{"compound": "Ba2Cu2BiAs", "space_group": "P-6m2", "system": "1 + 1 superlattice", "method": "PET-MAD-S 1.6 (machine-learned potential)", "bulk modulus [GPa]": 50}